| compound | space group | functional | relative energy E_rel (reference: Pma2 structure) [meV atom⁻¹] |
|---|---|---|---|
| CuBiO2 | Immm, #71 | DFT-r2SCAN | -180.2 |